Computed values

NaScRuH6 (F-43m), in the unit cell of NaYRuH6
functional: evGW0@r2SCAN
theoretical energy band gap: 3.73 eV

MgCdSe2 (R3m)
functional: PBEsol
remark: without LO-TO splitting
highest phonon wavenumber at q = 0 (without LO–TO splitting): 279 cm^-1

CaMg3PAsI2 (Pm)
functional: LDA
formation energy referenced to the P2/m phases of Ca4PAsI2 and Mg4PAsI2: -8.809 meV atom⁻¹

SrSn2Br5Cl (Cm)
functional: MS1
remark: doubtful
direction-averaged hole mass mh (harmonic mean): 1.877 m0